At the PBEsol level, Sc3GaIn2N6 in Pm, No. 6 shows a mean separation ⟨d⟩ between scandium and its 6 closest neighbors of 2.231 Å and a mean separation ⟨d⟩ between gallium and its 6 closest neighbors of 2.196 Å.
According to PBEsol, ordered YSc1.5In0.5AlN4 in Pm, No. 6 has a mean separation ⟨d⟩ between scandium and its 6 closest neighbors of 2.246 Å and a mean separation ⟨d⟩ between indium and its 6 closest neighbors of 2.310 Å.